| crystal | case | method | remark | ¹⁷⁷Hf isotropic hyperfine parameter a_iso [MHz] | ¹⁷⁷Hf anisotropic hyperfine parameter b (A∥ = a + 2b) [MHz] |
|---|---|---|---|---|---|
| monoclinic hafnium dioxide | C–Y defect pair (C_O–Y_Hf), charge +2, spin 1/2, on the O site with 3 Hf at a mean 2.08 Å, about C1 symmetry, nucleus: Hf with 6 O at 2.06 to 2.22 Å and 1 C at 2.30 Å, 2.3 Å from the atom with the most spin | PBEsol on HSE06 geometries | the isotropic part lacks core polarization | 32.5 | 11.1 |